Simulation summary

Crystal	Space group	Theory	Remark	Highest optical phonon frequency at Γ [1/cm]
Pt4TiSSe9	P3m1	r²SCAN+rVV10	without LO-TO splitting	314